{"compound": "ordered Bi2Se2.5S0.5", "space_group": "C2/m, no. 12", "method": "r2SCAN+rVV10", "density [g/cc]": 7.06, "energy relative to the most stable decomposition products [meV/atom]": 87, "atomization energy per atom [eV/atom]": 3.03}
{"compound": "Sc2Cu2Ag", "space_group": "I4/mmm, no. 139", "method": "r2SCAN meta-GGA", "density [g/cc]": 6.38, "energy relative to the most stable decomposition products [meV/atom]": 39, "atomization energy per atom [eV/atom]": 3.97, "D(EF) [per eV per atom]": 0.49}
{"compound": "TiSn2O4", "space_group": "P4_2/mbc, no. 135", "method": "r2SCAN+U", "density [g/cc]": 5.36, "energy relative to the most stable decomposition products [meV/atom]": 23}
{"compound": "α-ZnC2O4·2H2O", "method": "r2SCAN+rVV10", "density [g/cc]": 2.72, "energy relative to the most stable decomposition products [meV/atom]": 36, "atomization energy per atom [eV/atom]": 4.59}
{"compound": "Cd2In2Te5", "space_group": "C2", "method": "r2SCAN+rVV10", "density [g/cc]": 5.74, "energy relative to the most stable decomposition products [meV/atom]": 12, "atomization energy per atom [eV/atom]": 2.75}
{"compound": "Li4Sn", "space_group": "I4/m, no. 87", "method": "DFT-LDA", "density [g/cc]": 2.90, "energy relative to the most stable decomposition products [meV/atom]": 16, "D(EF) [per eV per atom]": 0.16}
{"compound": "UCoC", "space_group": "P4_2/mmc, no. 131", "method": "r2SCAN meta-GGA", "density [g/cc]": 11.26, "energy relative to the most stable decomposition products [meV/atom]": 124, "atomization energy per atom [eV/atom]": 6.02, "D(EF) [per eV per atom]": 0.82}
{"compound": "Co3Ga4", "space_group": "I-4m2, no. 119", "method": "r2SCAN meta-GGA", "density [g/cc]": 8.60, "energy relative to the most stable decomposition products [meV/atom]": 47, "atomization energy per atom [eV/atom]": 3.80, "D(EF) [per eV per atom]": 0.31}
{"compound": "Li2Ni31O32", "space_group": "Cmmm", "method": "r2SCAN+U", "density [g/cc]": 6.59, "energy relative to the most stable decomposition products [meV/atom]": 27}
{"compound": "orthorhombic yttrium nickelate", "method": "r2SCAN meta-GGA", "density [g/cc]": 6.18, "energy relative to the most stable decomposition products [meV/atom]": -52, "atomization energy per atom [eV/atom]": 5.98}
{"compound": "La4Ta2O11", "space_group": "P4_2/n, no. 86", "method": "r2SCAN meta-GGA", "density [g/cc]": 7.25, "energy relative to the most stable decomposition products [meV/atom]": 23, "atomization energy per atom [eV/atom]": 7.28}
{"compound": "AgMg2InS4", "space_group": "Pmn2_1, no. 31", "method": "r2SCAN meta-GGA", "density [g/cc]": 3.51, "energy relative to the most stable decomposition products [meV/atom]": 12, "atomization energy per atom [eV/atom]": 3.67}
{"compound": "Ni3Pt8Be", "space_group": "P-3m1, no. 164", "method": "r2SCAN meta-GGA", "density [g/cc]": 17.34, "energy relative to the most stable decomposition products [meV/atom]": 48, "atomization energy per atom [eV/atom]": 5.47, "D(EF) [per eV per atom]": 0.49}
{"compound": "Zr2CSb2", "space_group": "P6_3/mmc, no. 194", "method": "r2SCAN meta-GGA", "density [g/cc]": 6.30, "atomization energy per atom [eV/atom]": 5.49, "D(EF) [per eV per atom]": 0.284}
{"compound": "ordered In0.5Al0.5As", "space_group": "R3m, no. 160", "method": "r2SCAN meta-GGA", "density [g/cc]": 4.75, "energy relative to the most stable decomposition products [meV/atom]": 27, "atomization energy per atom [eV/atom]": 3.41}
{"compound": "2H-MoS2", "space_group": "P63/mmc", "method": "rev-vdW-DF2", "density [g/cc]": 4.91, "energy relative to the most stable decomposition products [meV/atom]": 5, "lab value": "density 5.05 g/cm³ (molybdenite)"}
{"compound": "NaSrCaSiO4F", "space_group": "Ima2, no. 46", "method": "r2SCAN meta-GGA", "density [g/cc]": 3.94, "energy relative to the most stable decomposition products [meV/atom]": -1, "atomization energy per atom [eV/atom]": 5.65}
{"compound": "ordered Ba1.5Sr0.5C3", "space_group": "P2_1, no. 4", "method": "r2SCAN+rVV10", "density [g/cc]": 4.27, "energy relative to the most stable decomposition products [meV/atom]": 13, "atomization energy per atom [eV/atom]": 5.64}
{"compound": "TiTa3S2", "space_group": "P4/nmm", "method": "vdW-DF3-opt2", "density [g/cc]": 10.87, "energy relative to the most stable decomposition products [meV/atom]": 64, "D(EF) [per eV per atom]": 0.48}
{"compound": "Zr2PTe2", "space_group": "R-3m, no. 166", "method": "r2SCAN+rVV10", "density [g/cc]": 6.19, "atomization energy per atom [eV/atom]": 5.39, "D(EF) [per eV per atom]": 0.336}
{"compound": "K15In7Ir8O30", "space_group": "Cm, no. 8", "method": "r2SCAN meta-GGA", "density [g/cc]": 6.84, "energy relative to the most stable decomposition products [meV/atom]": 78, "atomization energy per atom [eV/atom]": 4.25}
{"compound": "ordered ZnSn0.5Ge0.5N2", "space_group": "Pmn2_1, no. 31", "method": "r2SCAN+rVV10", "density [g/cc]": 6.41, "energy relative to the most stable decomposition products [meV/atom]": 10, "atomization energy per atom [eV/atom]": 4.02}
{"compound": "Ti3B5O", "space_group": "P-3m1", "method": "r2SCAN meta-GGA", "density [g/cc]": 4.30, "energy relative to the most stable decomposition products [meV/atom]": 105, "atomization energy per atom [eV/atom]": 6.69, "D(EF) [per eV per atom]": 0.35}
{"compound": "Ta6AlBi", "space_group": "P4mm, no. 99", "method": "DFT (PBEsol)", "density [g/cc]": 14.30, "energy relative to the most stable decomposition products [meV/atom]": 50, "D(EF) [per eV per atom]": 0.66}
{"compound": "ordered PtGe0.5Si0.5", "space_group": "P2_1/c, no. 14", "method": "r2SCAN meta-GGA", "density [g/cc]": 12.91, "energy relative to the most stable decomposition products [meV/atom]": 7, "atomization energy per atom [eV/atom]": 5.56, "D(EF) [per eV per atom]": 0.24}
{"compound": "VRh6Zn5", "space_group": "Cmmm, no. 65", "method": "r2SCAN meta-GGA", "density [g/cc]": 10.37, "energy relative to the most stable decomposition products [meV/atom]": -19, "atomization energy per atom [eV/atom]": 4.23, "D(EF) [per eV per atom]": 0.44}
{"compound": "BaPbF6", "space_group": "R-3", "method": "r2SCAN meta-GGA", "density [g/cc]": 6.32, "energy relative to the most stable decomposition products [meV/atom]": -29, "atomization energy per atom [eV/atom]": 4.23}
{"compound": "Ta2Nb2InC2", "space_group": "P-3m1", "system": "no spin", "method": "r2SCAN meta-GGA", "density [g/cc]": 10.93, "atomization energy per atom [eV/atom]": 7.20, "D(EF) [per eV per atom]": 0.341}
{"compound": "Ti2MoTe2S4", "space_group": "R-3m, no. 166", "method": "r2SCAN meta-GGA", "density [g/cc]": 4.73, "energy relative to the most stable decomposition products [meV/atom]": 32, "atomization energy per atom [eV/atom]": 4.58, "D(EF) [per eV per atom]": 0.13}
{"compound": "TcSb2", "space_group": "Pnnm, no. 58", "method": "r2SCAN meta-GGA", "density [g/cc]": 8.42, "energy relative to the most stable decomposition products [meV/atom]": 38, "atomization energy per atom [eV/atom]": 3.84, "D(EF) [per eV per atom]": 0.31}
{"compound": "Nd3Ni6Si2", "space_group": "Im-3m, no. 229", "method": "r2SCAN meta-GGA", "density [g/cc]": 7.96, "energy relative to the most stable decomposition products [meV/atom]": 34, "D(EF) [per eV per atom]": 0.38}
{"compound": "CsPt4Te2", "space_group": "Cmmm", "method": "r2SCAN meta-GGA", "density [g/cc]": 11.20, "energy relative to the most stable decomposition products [meV/atom]": 164, "atomization energy per atom [eV/atom]": 4.31, "D(EF) [per eV per atom]": 0.90}